Q: What does r²SCAN give for CaAs2Se4 (P41212)?
A: The E_f is -0.68 eV/atom.

Q: What does r²SCAN give for TiTa2Nb2S8 (P-6m2, No. 187)?
A: The E_f is -1.40 eV/atom.

Q: What does r²SCAN give for Sr3PbS (Cmcm, No. 63)?
A: The E_f is -1.31 eV/atom.

Task: estimate the r2SCAN+rVV10 result for MoSiO5 (I4mm, No. 107).
Answer: E_f -2.20 eV/atom

Task: estimate the r²SCAN result for BaTi2PdAs4 (Pmmn, No. 59).
Answer: E_f -0.89 eV/atom

Task: estimate the r²SCAN result for Hf2TiN4 (C2/m).
Answer: E_f -1.80 eV/atom

Task: estimate the r²SCAN result for V3CS2 (P63/mmc, No. 194).
Answer: E_f -0.91 eV/atom

Task: estimate the r²SCAN result for ScBe3AlC3 (R3m, No. 160).
Answer: E_f -0.40 eV/atom